Computed values

Within DFT-HSE06, chalcopyrite silver gallium disulfide ((110) plane strained biaxially by +1.6%, remaining dimensions unchanged) is found to have a calculated smallest direct gap of 2.182 eV, a hole mass (harmonic mean over directions) of 0.573 m_e and a mean in-plane stress, positive in tension of 2.189 GPa. As measured, unstrained AgGaS2 (chalcopyrite, I-42d) has a band gap of 2.75 eV.
Mg3Zr2TaZn3Sn3 (P-1, triclinic) (P-1 atomic arrangement with 44% mixed pairs) was studied in PET-OMAD-S (machine-learned potential), where its energy relative to the P-1 order with 67% unlike pairs equals -6.189 meV/atom.
cesium magnesium iridium chloride (CsMgIrCl6) (P312, trigonal) was studied in DD-r2SCANH, where its calculated band gap equals 5.67 eV.
Within rev-vdW-DF2, NbOBrI2 (C2/m, monoclinic) is found to have a volume of 29.1 Å³ per atom.
Bi4SeS2 (R-3m, rhombohedral) was studied in DFT (LDA) (remark: doubtful: it includes the strain energy of another functional's geometry), where its formation energy equals -0.24 eV per atom.
Within DFT-PBEsol, iridium palladium silicide (IrPdSi) (P4/nmm, tetragonal) is found to have a density of states within about 0.2 eV of the Fermi level of 0.684 states/eV per atom.
Within DFT-r2SCAN, NbNi2Pt3Al2 intermetallic (P3m1, trigonal) is found to have a density of 12.24 g/cm³, a mean distance to the nearest neighbour of 2.474 Å, a lattice constant a of 4.105 Å, a lattice constant c of 7.894 Å and a mean distance from the Pt site to its first shell of neighbours of 2.688 Å.
CdMnSn intermetallic (P4/nmm, tetragonal) was studied in DFT-HSE06 (remark: not the ground state), where its density of states within about 0.4 eV of the Fermi level equals 0.289 states/eV per atom and its largest spin moment on one atom equals 4.432 μB.
LuScO3 (lutetium scandium oxide) (R3m, rhombohedral) was studied in DFT-PBEsol, where its bulk modulus equals 167 GPa.
Within DFT-HSE06, magnesium beryllium manganese telluride (MgBeMn2Te4) (Cm, monoclinic) is found to have a net magnetic moment of 0.00 μB per atom.
Al6N3As2Bi (Cm, monoclinic) was studied in DFT-PBEsol (remark: doubtful), where its density of states within about 0.4 eV of the Fermi level equals 0.225 states/eV per atom.
Within DFT-r2SCAN, V2Mn3CoSn2 intermetallic (R3m, rhombohedral) is found to have an elastic constant C44 of 109.3 GPa, a Poisson's ratio (Hill average) of 0.279, a longitudinal speed of sound in a polycrystal of 6.414 km/s, a transverse speed of sound in a polycrystal of 3.549 km/s and an elastic Debye temperature of 498.9 K.
Ta2Si (ditantalum silicide) (I4/mmm, tetragonal) was studied in DFT-r2SCAN, where its bulk modulus equals 206 GPa.
Within DD-r2SCANH, Tl2PdF3Cl (Amm2, orthorhombic) is found to have a calculated smallest direct gap of 4.206 eV.
Within B1WC, RuO4 (ruthenium tetraoxide) (C2/c, monoclinic) (at 6 gigapascals) is found to have a calculated smallest direct gap of 3.356 eV.
Within MS1, TlCdF3 (Pm-3m) is found to have a median energy of the optical transitions of 7.941 eV.